| Crystal | Symmetry | Case | Theory | Remark | Result |
|---|---|---|---|---|---|
| As4CaNi6 | P-6m2 | zinc incorporated on the nickel sublattice (11-fold site), substitution level 1/18 | DFT-r2SCAN | - | density of states N(E) averaged over approximately E_F ± 0.4 eV 0.546 states/eV per atom |
| Fe2MnNi5Pt2 | P4/mmm | copper incorporated on the nickel sublattice (next to 4 Fe, 4 Ni and 4 Pt), with 20% copper | DFT-HSE06 | doubtful: it relaxed to a cell whose proportions differ from the given one's by over 8% | density of states N(E) averaged over approximately E_F ± 0.4 eV 0.397 states/eV per atom; DOS spin polarization near E_F -42.85 %; total spin magnetic moment of the cell 14.47 Bohr magnetons; highest spin moment of any atom 4.069 Bohr magnetons |
| Pd2Pt3Zn4 (10-11) | P-3m1 | 10.1-Å-thick slab | vdW-DF3-opt2 | - | E_vac − E_F 4.78 eV |
| As2Te5 | C2/m | neutral arsenic vacancy, 35-atom simulation cell | r2SCAN+D3(BJ) | - | mean radial displacement of the defect's first coordination shell (positive outward) -0.005 Å; largest host-atom relaxation distance 0.469 Å |
| AsB2N | C2 | two-dimensional crystal, 1-layer | r2SCAN+D3(BJ) | - | ionisation energy 5.40 eV |
| C3Hf2V (110) | I4/mmm | 6.7-Å-thick slab | DFT-HSE06 | doubtful: it includes the strain energy of another functional's geometry | γ_surf 1.35 J/m^2 |
| Cd5MgTe7Zn | R3m | neutral tellurium vacancy (site 6 of 7), 42-atom supercell, referenced to the pure elements | r2SCAN+SOC | doubtful: it includes the strain energy of another functional's geometry | energy of formation 2.87 eV |
| AsSe5Y6 (010) | C2/m | 12.1-Å-thick slab | GAM | doubtful: it includes the strain energy of another functional's geometry | γ_surf 0.67 J/m^2 |
| InN2Y3 | P63/mmc | titanium incorporated on the yttrium sublattice (3-fold site), substitution level 1/18 | DFT-HSE06 | - | ΔE_sub 0.59 eV |
| Pd3Se | Cmcm | - | DFT-PBEsol | - | calculated electronic band gap 0.00 eV |
| HfSSe | C2/m | two-dimensional crystal, 2 monolayers | mTASK | - | electron affinity 4.58 eV |
| AlGe2Pd7 (100) | I4/mmm | 4.0-Å-thick slab | DFT-PBEsol | - | density of states N(E) averaged over approximately E_F ± 0.2 eV 0.525 states/eV per atom |
| CaNi2O5 | Pmmn | - | DFT-HSE06 | - | highest spin moment of any atom 0.851 Bohr magnetons |
| BaAg2Bi2 | P4/nmm | (100) surface, 9.9 Å film | r2SCAN+SOC | - | E_vac − E_F 3.70 eV |
| CdO6Sr2Te (010) | C2/m | 8.6-Å-thick slab | mBEEF | - | electron affinity 4.66 eV |
| La5RuTe4 | I4/m | - | DFT-r2SCAN | - | V/N 33.6 Å3/atom |
| Ti5Pd | Cmmm | (100) surface, 4.4 Å film | DFT-HSE06 | - | calculated electronic band gap 0.00 eV |
| Ge2PdZr2 (100) | P4/mbm | 6.6-Å-thick slab | PBEsol+DMFT | - | calculated electronic band gap 0.00 eV |
| AgSe2Y (001) | P-421m | 12.8-Å-thick slab | HSEsol | - | ionisation energy 5.82 eV |
| AlAsGa4P4 | Imm2 | - | DFT-r2SCAN | - | unit-cell edge length a 3.888 Å; cell parameter along the b axis 3.888 Å; c-axis lattice parameter 27.46 Å; calculated density 4.037 g/cm3; average nearest-neighbor distance 2.374 Å; average bond length from Al to its 4 closest atoms 2.369 Å |
| HfNSc (11-20) | P3m1 | 4.8-Å-thick slab | DFT-r2SCAN | - | density of states N(E) averaged over approximately E_F ± 0.2 eV 1.000 states/eV per atom |
| AsRh2SiSr (100) | I4mm | 8.2-Å-thick slab | r2SCAN+D3(BJ) | - | γ_surf 1.47 J/m^2 |
| Sc4MnAl3 | P4/mmm | - | DFT-r2SCAN | - | unit-cell edge length a 3.383 Å; c-axis lattice parameter 13.46 Å; calculated density 3.403 g/cm3; average nearest-neighbor distance 2.919 Å; average bond length from Mn to its 8 closest atoms 2.896 Å |
| Sc4Zn3Al | R-3m | (11-20) surface, 9.4 Å film | DFT-HSE06 | - | density of states N(E) averaged over approximately E_F ± 0.2 eV 0.739 states/eV per atom |
| chalcopyrite-type CuN2P | - | platinum incorporated on the copper sublattice, substitution level 1/8 | DFT-HSE06 | - | calculated gap between the highest occupied and lowest unoccupied levels 1.593 eV; total spin magnetic moment of the cell 1 Bohr magnetons; highest spin moment of any atom 0.582 Bohr magnetons |
| B1 lead(II) selenide | - | rhodium incorporated on the lead sublattice, substitution level 1/16 | SOGGA11-X | - | total spin magnetic moment of the cell 0.998 Bohr magnetons; highest spin moment of any atom 0.886 Bohr magnetons |
| AlGa3La2Rh4 | C222 | - | DFT-r2SCAN | - | density of states N(E) averaged over approximately E_F ± 0.4 eV 0.519 states/eV per atom |
| NbO4Rh (010) | P2/c | 11.4-Å-thick slab | DFT-r2SCAN | - | calculated electronic band gap 1.03 eV |
| NiTe | R3m | - | r2SCAN+rVV10+SOC | - | density of states N(E) averaged over approximately E_F ± 0.2 eV 0.652 states/eV per atom; average electron speed at the Fermi level 4.959 10⁵ m/s |
| MnRh2Ti | P4/mmm | - | SevenNet-l3i5 (machine-learned potential) | - | VRH shear modulus G 42.99 GPa; VRH Young's modulus 121.1 GPa; elastic stiffness constant C11 259.1 GPa; elastic stiffness constant C12 212.8 GPa; elastic stiffness constant C13 201.3 GPa; elastic stiffness constant C33 249.8 GPa |
| Cu2In5Sr (001) | C2/m | 4.0-Å-thick slab | BEEF-vdW | - | density of states N(E) averaged over approximately E_F ± 0.2 eV 0.900 states/eV per atom |
| Pd3In7 | Im-3m | Ni substituting for Pd, 1 in 12 | DFT-r2SCAN | - | density of states N(E) averaged over approximately E_F ± 0.4 eV 0.224 states/eV per atom |